{"formula": "cubic TaLiF6", "sg": "Fm-3m", "xc": "r²SCAN+D3(BJ)-ATM", "volume [Å³ per atom]": 14.8}